First-principles data

Task: estimate the ωB97M-V//r2SCAN+rVV10 result for the reaction Zr(dmae)* + Hdmae(g) → Zr(dmae)2* + H* (on O) (dmae = 2-dimethylaminoethoxide) at a top Zr atom (originally bonded to 6 O) on bare (-111) surface of monoclinic ZrO2 (cell area 1.33 nm²) (remark: not checked against measurements; a state may be metastable; crowded by its periodic images).
Answer: reaction energy of the ligand uptake step -1.92 eV

Q: What does RPBE//r2SCAN+rVV10 give for the reaction Al(acnac)* + F* + Hacnac(g) → Al(acnac)2* + HF(g) (acnac = 4-iminopent-2-en-2-olate) at a top Al atom (originally bonded to 6 F) on alpha-AlF3 (01-12), 6-fold coordinated site (cell area 1.92 nm²) (remark: not checked against measurements; a state may be metastable)?
A: The reaction energy of the ligand uptake step is 1.54 eV.

Task: estimate the ωB97M-V//r2SCAN+rVV10 result for the reaction Ga(C2H5)2* + F* + C2H6(g) → Ga(C2H5)3* + HF(g) at a top Ga atom (originally bonded to 6 F) on sixfold-coordinated site on GaF3(01-12) (cell area 2.01 nm²) (remark: not checked against measurements; a state may be metastable).
Answer: reaction energy of the ligand uptake step 1.16 eV

Q: What does rev-vdW-DF2//r2SCAN+rVV10 give for the reaction Hf(HCOO)3* + F* + HCOOH(g) → Hf(HCOO)4* + HF(g) at the added Hf atom (originally bonded to 6 F) on (100) surface of HfF4 with one extra HfF4 unit (cell area 1.52 nm²) (remark: not checked against measurements)?
A: The reaction energy of the ligand uptake step is 0.39 eV.